DFT results

When the reaction 4/3 RuOF4(g) + 4/3 SiH4(g) → Ru(s) + 1/3 RuO4(g) + 4/3 SiF4(g) + 8/3 H2(g) is calculated with ωB97M(2) with measured sublimation enthalpies (remark: the same calculation in ωB97M-V missed its lab check), the ΔH_rxn(298 K) is -12.27 eV.

When the reaction Mo(N(CH3)2)4(g) + 2 chd(g) → Mo(s) + 2 cyclo[CH2CH2CH2CH2CHCH](g) + 4 CH3NCH2(g) (chd: 1,3-cyclohexadiene) is calculated with CCSD(T) with measured sublimation enthalpies, the ΔH_rxn(298 K) is -0.40 eV.

When the reaction Ir(CH2CHCHCH2)Cp(g) + 2 HCHO(g) → Ir(s) + 9/2 C2H2(g) + 2 CO(g) + 3 H2(g) is calculated with CCSD(T) with measured sublimation enthalpies, the ΔH_rxn(298 K) is 8.08 eV.

We ran CCSD(T) with measured sublimation enthalpies on the reaction Rh(C2H4)2(acac)(g) + 18 O3(g) → Rh(s) + 9 CO2(g) + 11/2 H2(g) + 18 O2(g) + 2 H2O(g) (acac: acetylacetonate) and found that its ΔH_rxn(298 K) is -65.95 eV.

We ran ωB97M-V with measured sublimation enthalpies and rev-vdW-DF2's formation energy of the solid on the reaction Ni(PF3)4(g) + SiH2I2(g) → NiSi(s) + 4 PF3(g) + 2 HI(g) (remark: this method missed its lab check) and found that its ΔH_rxn(298 K) is 1.11 eV.

When the reaction Mo((CH3)3CN)2(N(CH3)2)2(g) + 6 SiH2Cl2(g) → MoSi2(s) + 2 CH3C(CH2)CH3(g) + 4 SiHCl3(g) + 2 CH3NCH2(g) + 6 H2(g) + N2(g) is calculated with ωB97M(2) with measured sublimation enthalpies and rev-vdW-DF2's formation energy of the solid (remark: the same calculation in ωB97M-V missed its lab check), the ΔH_rxn(298 K) is 0.65 eV.